A sheet of TaS2 (two layers, turned 180°, S over Ta) was studied in r2SCAN+rVV10, where its work function equals 5.1 eV.